Calculated properties

intermetallic Ni2RhCu [Cm] by DFT (r2SCAN) → mean Bader charge (Ni) 0.09 e, mean Bader charge (Rh) -0.29 e, mean Bader charge (Cu) 0.11 e
SrRh6Bi4 [P-6m2] by DFT (r2SCAN) → mean Bader charge (Sr) 1.37 e, mean Bader charge (Rh) -0.42 e, mean Bader charge (Bi) 0.28 e